r²SCAN gives CuGeF4 in C2/c (at 9 GPa) a longest F–X distance (X = first-shell neighbor) of 2.191 Å and a change in cell volume of -13.88 %.